Computed values

When a neutral In monovacancy in orthorhombic AsGaInN (Pmm2) (pure-element reservoirs, 32-atom supercell) is calculated with r2SCAN+SOC (remark: doubtful: it includes the strain energy of another functional's geometry), the formation enthalpy is 0.8 eV.
When orthorhombic ordered Zr₀.₇₅Ti₀.₂₅Se (Fdd2) is calculated with PET-MAD-S 1.6 (machine-learned potential), the V/N is 20 Å³ per atom.
We ran SCAN+rVV10 on monoclinic CS₂Se₃Y₆(010) surface (C2/m) (film 11.6 angstroms in thickness) (remark: doubtful: it includes the strain energy of another functional's geometry) and found that its surface energy per unit area is 1.1 J m⁻².
When tetragonal AuPt₃Zn₄ (P4/mmm) is calculated with DFT-PBEsol, the lowest ω_opt(Γ) (< 0 if imaginary) is 44.46 cm^-1.
We ran DFT-r2SCAN on Cl substituting for Se (next to 3 Cd and 1 Zn) in monoclinic Cd₂Se₂Te₃Zn₃ (Cm) (doped with 25% chlorine) and found that its calculated max. energy gap near E_F is 1.162 eV and its calculated HOMO-LUMO gap is 0.000 eV.
When F substituting for O in η-Cu₃OTi₃ (1 of 4 replaced) is calculated with DFT-r2SCAN (remark: doubtful: the average over energy may be far from the value at the Fermi level itself, and can even change the other way), the density of states within about 0.4 eV of the Fermi energy is 0.915 states/eV per atom.
We ran DFT-PBEsol on the (101) surface of Ca4ZrPd5 (P4/mmm) (10.1 Å film) and found that its density of states within about 0.2 eV of the Fermi energy is 0.661 states/eV per atom.
When tetragonal GeTi₂ (I4/mcm) is calculated with MACE-MPA-0 (machine-learned potential), the enthalpy of formation is -0.6 eV/atom.
When a neutral Mg monovacancy in trigonal CaGeMg (P31m) (pure-element reservoirs, 27-atom supercell) is calculated with r2SCAN+rVV10, the formation enthalpy is 1.7 eV.
When a neutral Al-on-P antisite (site 2 of 2) in monoclinic Al₅GaN₄P₂ (Cm) (pure-element reservoirs, 24-atom supercell) is calculated with revTPSS (remark: doubtful: it includes the strain energy of another functional's geometry), the formation enthalpy is 4.0 eV.
When monoclinic BaO₃Pd (C2/m) is calculated with DFT-HSE06, the V/N is 15 Å³ per atom.
When the (110) surface of Ba3LaAg4 (P4/mmm) (13.9 Å film) is calculated with DFT-PBEsol, the work function is 2.5 eV.
When the (001) surface of BaAuGa2 (Cmcm) (10.8 Å film) is calculated with r2SCAN+SOC, the density of states within about 0.2 eV of the Fermi energy is 0.528 states/eV per atom.
We ran rSCAN on Bi substituting for Mn in hexagonal Cl₃FrMn (P6₃/mmc) (1 of 6 replaced) and found that its calculated max. energy gap near E_F is 1.359 eV and its calculated HOMO-LUMO gap is 1.211 eV.
When a neutral Cd monovacancy (next to 2 S and 2 Te) in tetragonal ordered CdS₀.₇₅Te₀.₂₅ (P4̄m2) (32 atoms/cell) is calculated with DFT-r2SCAN (remark: doubtful: the moment doesn't fit the electron count, so bands are partly filled on this k-mesh), the net spin magnetic moment per cell is 0.705 μ_B and the maximum atom-resolved spin moment is 0.179 μ_B.
We ran DFT-PBEsol on a neutral Ta monovacancy (site 1 of 3) in rhombohedral CrTa₇ (R3̄m) (32 atoms/cell) and found that its density of states within about 0.4 eV of the Fermi energy is 1.188 states/eV per atom.